Simulation summary

r²SCAN run on Be in place of Ga at the interface of NiAl(001) on GaAs(001), 0.78×10¹⁴ per cm² (remark: an idealized interface; this method failed its lab check on Si and Ge) finished: change in the conduction-band Schottky barrier with dopant segregation (doped − undoped) = 0.20 eV
r²SCAN run on interfacial F interstitial in C54-TiSi2(010) on Si(001), 0.67×10¹⁴ cm⁻² (remark: another sort of site lies lower; an idealized interface; this method failed its lab check) finished: change in the conduction-band Schottky barrier with dopant segregation (doped − undoped) = -0.03 eV
r²SCAN run on Se in place of Si at the interface of MoSi2(110) on Si(001), 0.56×10¹⁴ per cm² (remark: an idealized interface; this method failed its lab check) finished: change in the conduction-band Schottky barrier with dopant segregation (doped − undoped) = -0.13 eV
r²SCAN run on B_Ge or B_Si substitutional defect at the NiSi0.5Ge0.5(10-1)/Si0.5Ge0.5(111) interface, 1.88×10¹⁴ cm⁻² (remark: the Fermi level reaches a band edge; an idealized interface; this method failed its lab check) finished: change in the conduction-band Schottky barrier with dopant segregation (doped − undoped) = 0.31 eV